We ran DFT-PBEsol on Cs2CeIBr5 (Cm) and found that its atomic volume is 38.1 Å3/atom.